Calculated properties

monoclinic InAlO3 (Cm) was studied in PBE+D3(BJ), where its CBM effective mass equals 0.26 m0. Within r2SCAN, the As_Se defect (site 1 of 3) in monoclinic Cd4SSe3 (Cm) (1-in-12 replacement) (remark: doubtful: the moment doesn't fit the electron count, so bands are partly filled on this k-mesh) is found to have a total spin magnetic moment of the cell of 0.775 μB and a maximum atom-resolved spin moment of 0.215 μB. orthorhombic SbAsS3 (Pmn2_1) was studied in LDA (remark: doubtful: it includes the strain energy of another functional's geometry), where its ΔEf equals -0.26 eV per atom. ZrMoN2 (P-6m2) was studied in PBEsol, where its lowest zone-centre optic mode frequency (negative when imaginary) equals 134.4 cm^-1. A neutral O vacancy (site 6 of 8) in SnSi2GeO8 (P1) (24-atom cell, from the pure elements) was studied in r2SCAN+D3(BJ) (remark: doubtful: it includes the strain energy of another functional's geometry), where its formation enthalpy equals 4.22 eV. rhombohedral Hg2AsI (R3m) was studied in LDA, where its lattice parameter a equals 4.437 angstrom and its c equals 22.33 angstrom. monoclinic TaNb3P3N (Pm) was studied in PET-OMat-S (machine-learned potential), where its Hill-averaged shear modulus GH equals 116.9 GPa, its VRH-averaged elastic modulus E equals 295.1 GPa, its frequency of the highest optical mode at Γ in the computed cell equals 442.1 cm^-1, its E_mix (ref. TaNb3N4 and TaNb3P4, both Pmm2) equals 165 meV atom⁻¹, its ν_VRH equals 0.263 and its speed of sound (longitudinal, polycrystalline) equals 6.784 km s⁻¹. Within PBE, the O_i^0 defect in orthorhombic Mg14ZnAl (Amm2) (32-atom cell, chemical potentials of the pure elements) (remark: doubtful) is found to have a formation enthalpy of -4.12 eV. Within PBEsol, the V_Zn^0 defect (site 1 of 3) in orthorhombic MgZn5Se6 (Pmm2) (24-atom cell, chemical potentials of the pure elements) (remark: doubtful) is found to have a formation enthalpy of 3.37 eV. The (10-10) surface of wurtzite ZnS (P6_3mc) (16.2 Å slab) was studied in HSE06, where its calculated electronic band gap equals 3.65 eV. In experiments on bulk ZnS (2H, P63mc), the band gap is 3.91 eV (2 K, gap at Gamma). Within HSE06, the (100) surface of trirutile FeTa2O6 (9.6 Å slab) is found to have a maximum atom-resolved spin moment of 3.691 μB. The (100) surface of orthorhombic FeAlF5 (Immm) (9.0 Å slab) was studied in PBEsol, where its average distance from each atom to its closest neighbor equals 1.811 angstrom, its z_max − z_min of the slab's atomic positions equals 7.718 angstrom and its minimum interatomic distance equals 1.722 angstrom. Within GFN1-xTB (tight binding), the Ge_Sn^0 defect in trigonal SnSi3C2Ge2 (P3m1) (32-site supercell) is found to have a near-Fermi-level density of states (DOS, window half-width ≈ 0.4 eV) of 0.150 states/eV per atom. Within HSE06@PBE, the (11-20) surface of trigonal GaAlN2 (P3m1) (6.3 Å slab) is found to have a CBM depth below vacuum of 3.23 eV. tetragonal LaC2 (I4/mmm) was studied in PBE, where its near-Fermi-level density of states (DOS, window half-width ≈ 0.4 eV) equals 0.327 states/eV per atom. cuprite (Cu2O) was studied in HSE06, where its calculated electronic band gap equals 1.92 eV. Measurements on it find a band gap of 2.1 eV (direct).